Q: What does r²SCAN+rVV10 give for the reaction O-H* + MgCp2 → O-Mg(C5H5)* + CpH (first ligand exchange) on hydroxylated m-HfO2(001) with 7.6 bridging OH groups per nm² (1.06 nm² surface cell) (remark: this method missed its lab check on barriers; a higher saddle may lie on the way; the path ends above the lowest product, and the step's own rise may be far lower)?
A: The overall activation energy, largest rise from any state to a later one, with desorption included is 0.53 eV.